compound, system, functional, remark, molybdenum 3d5/2 electron binding energy below the Fermi level after calibration against a single experimental peak [eV], Mo 3d5/2 relative binding energy (substrate line set to zero) [eV], ΔBE_initial(Mo 3d5/2) vs. substrate peak [eV], "Mo 3d5/2 XPS shift due to final-state effects, measured from the substrate's own peak [eV]"
"O-covered Mo(110) (0.50 ML, threefold sites, 2×1)", "Mo atom (in Cl4Mo; bonded to 4 Cl, and to 2 O of the surface) of reacted MoCl5 (split into Cl4Mo (on Mo and O) and Cl (on Mo)), θ = 0.89 nm⁻²", r2SCAN ΔSCF on r2SCAN+rVV10 geometries, "its lab check passed, but had no case like this; other products may be lower; about the mean of a spin-split line; less sure for a transition metal in a compound", 228.74, 0.84, 0.82, 0.02